DFT results

[DFT (PBEsol)] Rh3Cu4 [I4/mmm]: bulk modulus = 211 GPa
[v2-sregTM] Au2Ag3Zn6 [C2/m], (100) surface, d_slab = 12.5 Å: density of states within about 0.2 eV of the Fermi level = 0.289 states/eV per atom
[rev-vdW-DF2] Ga2TeS [P-3m1]: mean electron mass = 0.12 electron masses
[PET-OMat-S (machine-learned potential)] Y3CoTe [P21/m]: energy of formation = -0.7 eV per atom
[DFT (PBEsol)] FrMnF3 [Pm-3m], neutral F vacancy, 30-atom cell: mean outward shift of the defect site's first shell of neighbours = 0.005 Å, largest shift of a host atom = 0.136 Å
[HSE06 hybrid DFT] TiV2MoO10 [P4], neutral O vacancy (next to 1 Mo and 1 V), 28-atom cell, from the pure elements (remark: doubtful: it includes the strain energy of another functional's geometry): defect formation energy = 3.7 eV
[rMS-RPBEl] RbCrF6 [R-3]: net moment = 0.1 μB per atom
[r2SCAN meta-GGA] Ag4Al [I4/m], (110) surface, d_slab = 13.5 Å: surface energy = 1.2 J/m²
[DFT (PBEsol)] Mg3In2Ge3N8 [P-4], Zn substituting for Mg (site 1 of 2), 1 in 6: substitution energy = 1.5 eV
[HSE06 hybrid DFT] VSnO4 [I41md] (remark: doubtful: it includes the strain energy of another functional's geometry): energy of formation = -2.1 eV per atom
[DFT (PBEsol)] Pt7Sn3 [C2/m]: elastic Debye temperature = 240.9 K
[HISS] Mg2Cd2S3Te [P3m1]: theoretical widest gap near the Fermi level = 1.394 eV, theoretical gap between filled and empty levels = 1.394 eV
[DFT (PBEsol)] GdPdCd [P31m], Pt dopant on a Pd site (next to 6 Cd and 3 Gd), 1/9 substitution: substitution energy = -0.3 eV
[PET-OMat-S (machine-learned potential)] IrCo5Ni4 [P3m1]: bulk modulus = 194 GPa
[r2SCAN+D3(BJ)] Ag2CuAl2 [Fmmm]: volume = 15 Å³ per atom
[PET-OMat-S (machine-learned potential)] Ir3Ni [P4/mmm] (remark: without LO-TO splitting): top optical phonon = 243 cm⁻¹
[r2SCAN meta-GGA] YAgTe2 [P-421m]: volume = 30 Å³ per atom
[WC] Fe6CoPd [R-3m]: density of states within about 0.4 eV of the Fermi level = 0.889 states/eV per atom, spin polarisation near the Fermi level = -30.20 %, largest spin moment on one atom = 2.687 μB
[DFT (PBEsol)] CuMn2S4 [I41/amd], Zn substituting for Mn, 1 in 8: density of states within about 0.4 eV of the Fermi level = 0.441 states/eV per atom, spin polarisation near the Fermi level = -38.22 %, net spin moment of the cell = 18.53 μB, largest spin moment on one atom = 2.534 μB
[PBEsol+SOC] L21 DyAg2In, (110) surface, d_slab = 4.9 Å: largest spin moment on one atom = 4.373 μB, largest orbital moment on one atom, in size = 2.744 μB
[HSE06 hybrid DFT] SrCa4MgO6 [C2/m]: mean distance from Ca to its 6 nearest neighbours = 2.398 Å, mean distance from Mg to its 6 nearest neighbours = 2.291 Å
[PET-OMat-S (machine-learned potential)] Hg3Zn3Se4Te2 [Cm], neutral Te vacancy (next to 2 Hg and 2 Zn), 36-atom supercell, referenced to the pure elements: defect formation energy = 1.3 eV
[N12] LaInOSe2 [P4/nmm], (100) surface, d_slab = 8.2 Å: electron affinity = 3.0 eV
[SevenNet-0 (machine-learned potential)] Sr4ZnCdGe4O2S12 [P-4]: shear modulus (Hill average) = 16.81 GPa, Young's modulus (Hill average) = 44.04 GPa, highest zone-centre vibration of the computed cell = 600.9 cm⁻¹, energy of mixing from Sr2ZnGe2OS6 and Sr2CdGe2OS6 in the P-421m structure = 1.013 meV/atom, Poisson's ratio (Hill average) = 0.310, longitudinal speed of sound in a polycrystal = 4.167 km/s